r2SCAN meta-GGA gives NaFeSe2 [#122] a density of 3.71 g/cm^3, an E_compound − E_competing phases of 22 meV/atom and an atomisation energy per atom of 3.47 eV/atom.
r2SCAN meta-GGA gives Li2NbReAl2 [#129] a density of 5.66 g/cm^3, an atomisation energy per atom of 4.30 eV/atom and a DOS at E_F of 0.35 per eV per atom.